Simulation summary

* ordered BaSi0.75Ge2.25 (Cm): PBEsol density 5.854 g/cm³, mean distance to the nearest neighbour 2.721 Å, lattice constant a 10.69 Å, lattice constant b 10.71 Å, lattice constant c 8.313 Å, β of the conventional cell 129.9 °
* ordered LuSe0.75S0.25 (Pm-3m): r2SCAN density 9.419 g/cm³, mean distance to the nearest neighbour 2.774 Å, lattice constant a 5.548 Å, mean distance from S to its 6 nearest neighbours 2.774 Å, mean distance from Se to its 6 nearest neighbours 2.774 Å
* Hg3SSe2 (Cc): r2SCAN density 7.699 g/cm³, mean distance to the nearest neighbour 2.608 Å, lattice constant a 7.476 Å, lattice constant b 12.96 Å, lattice constant c 7.474 Å, β of the conventional cell 109.4 °
* CdZn3Hg2Mg2S8 (Pm): HSE06 density 4.631 g/cm³, mean distance to the nearest neighbour 2.413 Å, lattice constant a 6.946 Å, lattice constant b 3.998 Å, lattice constant c 13.31 Å, β of the conventional cell 100.1 °
* Zr-Nb-Sn-Pb compound Zr3Nb3Sn2Pb (P-62m): r2SCAN density 8.548 g/cm³, mean distance to the nearest neighbour 2.883 Å, lattice constant a 7.671 Å, lattice constant c 3.801 Å, mean distance from Nb to its 4 nearest neighbours 2.820 Å
* cesium rubidium silver sulfide (CsRbAg6S4) (C2/m): HSE06 density 4.209 g/cm³, mean distance to the nearest neighbour 2.610 Å, lattice constant a 16.35 Å, lattice constant b 5.977 Å, lattice constant c 10.34 Å, β of the conventional cell 129.1 °
* Pb2GeO4 (Pmc21): r2SCAN density 7.578 g/cm³, mean distance to the nearest neighbour 2.045 Å, lattice constant a 6.542 Å, lattice constant b 8.614 Å, lattice constant c 8.571 Å, mean distance from Pb to its 3 nearest neighbours 2.265 Å
* Gd-Ni-Ga compound GdNiGa (P-62m): PBEsol density 9.073 g/cm³, mean distance to the nearest neighbour 2.657 Å, lattice constant a 6.865 Å, lattice constant c 3.843 Å, mean distance from Ga to its 12 nearest neighbours 2.895 Å